DFT results

crystal, symmetry, theory, remark, E_form [eV atom⁻¹]
LuInC₃N₆, "R3c, #161", DFT (r2SCAN), -, -0.5
Zr₂HfIn₃, "P4/mmm, #123", WC, -, -0.3
AgY₂AsTe₂, "I4̄m2, #119", r2SCAN+SOC, -, -1.0
Ag₃NbSeTe₃, "R3m, #160", PET-OMAD-S (machine-learned potential), -, -0.2
CoNiGe₂Si₂, "R3̄m, #166", hybrid DFT (HSE06), -, -0.2
Al₇N₂P₄As, "R3m, #160", PET-OMat-S (machine-learned potential), -, -0.6
CaYPd₄Ga₂, "P6̄m2, #187", MACE-MPA-0 (machine-learned potential), -, -0.8
InAlBSb₃, "Cm, #8", r2SCAN+D3(BJ)-ATM, doubtful: it includes the strain energy of another functional's geometry, 0.1
Na2SrSbH, P4/mmm, hybrid DFT (HSE06), doubtful: it includes the strain energy of another functional's geometry, -0.6
TaCuGe2, P4/nmm, PET-OMat-S (machine-learned potential), -, -0.1
W₄GaC₂As, "P6̄m2, #187", DFT (LDA), doubtful: it includes the strain energy of another functional's geometry, 0.1
As2GaN3, P3m1, r2SCAN+SOC, -, 0.4
KLiBe2P2, P-3m1, DFT-PBEsol, -, -0.5
ZnCd₃O₈, "R3̄, #148", DFT-PBEsol, -, -0.6
Ba4Pd3PtTe4, C2, hybrid DFT (HSE06), -, -1.4
Ir3PtRh4, R-3m, MACE-MPA-0 (machine-learned potential), -, 0.0
Y₆PdPtAg₄, "I4/mmm, #139", r2SCAN+SOC, -, -0.6
Zn₂SSe, "P4̄m2, #115", PET-MAD-S 1.6 (machine-learned potential), -, -0.9
BaCaW₂S₈, "I4̄, #82", SevenNet-0+D3(BJ) (machine-learned potential), -, -1.1
ZrZnCu, "P6̄m2, #187", AM05+SOC, -, -0.2
WNbAs₂P₂, "Cm, #8", DFT (r2SCAN), -, -0.4
Au2PdSn, I-4m2, TM, -, -0.3
Li₄AuBr₅, "R3m, #160", DFT-PBEsol, -, -1.3
Sn2HfSiO8, C2/m, DFT (r2SCAN), -, -2.6
Ga₂AlB₂N₅, "Imm2, #44", r2SCAN+rVV10, -, -0.9
Ca₄P₂IBr, "P2/m, #10", PET-MAD-S 1.6 (machine-learned potential), -, -1.8
In2Al3P5, I-4m2, hybrid DFT (HSE06), -, -0.6
Pb₆STe₅, "P3̄m1, #164", DFT (LDA), -, -0.4
HgZn₄S₂Te₃, "R3m, #160", DFT (r2SCAN), -, -0.6
CdHg₃Zn₄Te₈, "P3m1, #156", DFT (r2SCAN), -, -0.4
Ga4N2AsSb, Pmm2, DFT (LDA), doubtful: it includes the strain energy of another functional's geometry, -0.1
HgSc₂Se₄, "P4̄2m, #111", mBEEF, -, -1.2